Computed values

DFT (LDA) gives wilkmanite (Ni3Se4) (C2/m) (+4.5% biaxial strain in the (010) plane, other dimensions held) a density of states within about 0.2 eV of the Fermi level of 0.669 states/eV per atom.
DFT-PBEsol gives ordered CdSe0.5Te0.5 (R3m, #160) a shear modulus (Hill average) of 14.54 GPa, a Young's modulus (Hill average) of 39.46 GPa, an elastic constant C11 of 69.73 GPa, an elastic constant C12 of 35.77 GPa and an elastic constant C13 of 32.38 GPa.
DFT-PBE gives ordered Ge2.5Si0.5N4 (Pm, #6) (-2% uniaxial strain along [001]) (remark: doubtful) a hole mass (harmonic mean over directions) of 1.709 m_e.
PET-OMat-S (machine-learned potential) predicts that ordered Hf0.5Ti0.5O2 (Pc, #7) (+0.5% biaxial strain in the (001) plane) has a volume of 11.1 Å³ per atom.